Simulation summary

Crystal; Case; Method; Remark; Result
methylated amorphous SiO2 (a model of SiOCH), with 2.8 Si-CH3 and 1.4 OH per nm², carrying the product of O-H* + Ru(EtCp)(dmpd) → O-Ru(EtCp)* + Hdmpd; reaction Ru(EtCp)* + H2 → RuH(EtCp)* + H* (with that H on an atom that held the fragment), 1.45 nm² cell; rev-vdW-DF2//r²SCAN+rVV10; "not checked against measurements; one patch of a glass that a learned potential made; the precursor's own reaction is doubtful; the slab may have a lower form"; "activation energy from the adsorbed state 0.97 eV; ΔETS (vs. separated reactants) 0.55 eV; reaction energy from the separated reactants to the adsorbed products 0.50 eV"
bare TiN(100); reaction ZrCl4 → ZrCl3* + Cl*, 1.16 nm² cell; rev-vdW-DF2//r²SCAN+rVV10; r2SCAN+rVV10 missed its lab check on barriers; "activation energy from the adsorbed state 1.42 eV; ΔETS (vs. separated reactants) -1.97 eV"
H-Si(111) surface with each top Si atom singly terminated; etch step (*Si)SiH3 + HF(g) + H2O(g) → *SiH + H2O(g) + SiH3F(g) (HF breaking the last Si-Si back bond, with H2O as the proton's relay), 1.15 nm² cell; HSE06-D3(BJ)//r²SCAN+rVV10 with a CCSD(T) cluster correction; r2SCAN+rVV10 missed its lab check on barriers; "activation barrier relative to the adsorbed reactants 1.51 eV; transition state energy ETS referenced to the free reactants 0.93 eV; reverse activation barrier with respect to the adsorbed final state 2.27 eV"
bare W(110); "reaction Mo(C6H6)2 → C12H11Mo* + H* (by C-H scission) at a full inhibitor layer of aniline (bound by aniline → C6H6N* + ½ H2; 2.0 per nm²), less one molecule per cell,, 1.48 nm² cell"; rev-vdW-DF2//r²SCAN+rVV10; "not checked against measurements; an unconfirmed saddle"; activation energy from the adsorbed state 0.08 eV
Si0.5Ge0.5(001)-2×1 with H surface coverage, in-plane lattice constant fixed to that of Si (ε = −2.0%); "reaction SiH4(g) + H* → SiH3* + H2(g) (exchange with a surface group; the molecule's Si atom gives one of its own H atoms to the leaving group, and takes the surface's) at a surface Si atom, 2.36 nm² cell"; HSE06-D3(BJ)//r²SCAN+rVV10; "not checked against measurements; one random arrangement of the alloy"; "activation barrier relative to the adsorbed state 2.45 eV; relative energy of the transition state (zero = separated reactants) 2.14 eV; Eb,rev referenced to the adsorbed products 2.48 eV; overall kinetic barrier for reaction and desorption (largest cumulative climb between any state and a later one) 2.45 eV"
amorphous Al2O3 with 7.2 OH per nm², carrying the product of O-H* + Ru(tmm)(CO)3 → O-Ru(CO)3(tmm·H)*; reaction Ru(CO)3(tmm·H)* + H2 → Ru(CO)2(tmm·H)(H2)* + CO, 1.11 nm² cell; optB88-vdW//r²SCAN+rVV10; "not checked against measurements; a higher saddle may lie on the way; a lower path may exist; one patch of a glass that a learned potential made; the ligand could probably leave far faster unaided; the precursor's own reaction is doubtful; the saddle covers only part of the step; the saddle may be that of another motion; the slab has a lower form"; "activation energy from the adsorbed state 1.39 eV; ΔETS (vs. separated reactants) 1.23 eV"
β-phase Si3N4 (0001) surface functionalized with NH2 at 6.0 groups/nm² and NH at 6.0 groups/nm²; "etch step (*N)2(*NH)SiF + H2O(g) → (*N)2SiF(OH)···*NH2 (H2O adding across the Si-N back bond (to *NH); biaxially strained by -2%), 1.44 nm² cell"; RPBE//r²SCAN+rVV10; r2SCAN+rVV10 missed its lab check on barriers; "activation barrier relative to the adsorbed reactants 2.24 eV; transition state energy ETS referenced to the free reactants 2.09 eV; reverse activation energy 0.77 eV"
hydroxylated monoclinic-phase ZrO2 (-111), bridging OH site density 4.5 per nm²; "reaction O-Zr(NEtMe)3* + H2O → O-Zr(NEtMe)2(OH)* + HNEtMe (co-reactant's ligand exchange; following O-H* + Zr(NEtMe)4 → O-Zr(NEtMe)3* + HNEtMe; the grafted Zr is bonded to two O of the surface), 1.33 nm² cell"; ωB97M-V//r²SCAN+rVV10; "r2SCAN+rVV10 missed its lab check on barriers; the barrier may be largely the molecule's release from another site"; "activation barrier relative to the adsorbed state 1.12 eV; relative energy of the transition state (zero = separated reactants) -0.10 eV; Eb,rev referenced to the adsorbed products 0.79 eV"
4H-SiC(0001) with a monolayer of H (one on each outermost Si atom); "etch step (*C)2SiF2 + HF(g) + H2O(g) → (*C)SiF3 + *CH + H2O(g) (HF breaking the Si-C back bond, with H2O as the proton's relay; once the site has reacted with 1 HF), 0.98 nm² cell"; rev-vdW-DF2//r²SCAN+rVV10; "r2SCAN+rVV10 missed its lab check on barriers; on the hexagonally stacked one of this polytype's two terraces"; "activation barrier relative to the adsorbed reactants 2.32 eV; transition state energy ETS referenced to the free reactants 1.62 eV"
Ge(001)-(2×1) with all other surface sites capped by Cl; reaction Si2H6(g) → SiH3* + SiH3* (dissociative adsorption) at the two atoms of one dimer (bare Ge and bare Ge), 2.56 nm² cell; rev-vdW-DF2//r²SCAN+rVV10; "r2SCAN+rVV10 missed its lab check on barriers; the saddle may be that of another motion"; "activation barrier relative to the adsorbed state 0.50 eV; relative energy of the transition state (zero = separated reactants) -0.36 eV; reverse activation energy 1.45 eV; overall energy barrier (largest rise from any state to a later one) 0.50 eV"
clean a-HfO2; etch step CH2F2(g) → CH2F (on 1 Hf and 1 O) + F (on 1 Hf) (CH2F2 breaking its C-F bond), 1.19 nm² cell; RPBE//r²SCAN+rVV10; "not checked against measurements; one patch of a glass that a learned potential made"; "activation barrier relative to the adsorbed state 0.89 eV; apparent activation barrier relative to the separated reactants 0.63 eV; reverse activation energy 2.63 eV"
β-ZrF4 (100) surface; ligand transfer F* + Al(CH3)3 → CH3* + AlF(CH3)2, which hands CH3 to a top Zr atom (originally bonded to 6 F), 1.54 nm² cell; RPBE//r²SCAN+rVV10; "r2SCAN+rVV10 missed its lab check on barriers; a higher saddle may lie on the way; a lower path may exist"; "activation barrier relative to the adsorbed state 0.22 eV; apparent activation barrier relative to the separated reactants 0.15 eV; reverse barrier height referenced to the adsorbed products 0.37 eV; overall barrier height with desorption, max(Ej − Ei) for state j after state i 0.67 eV"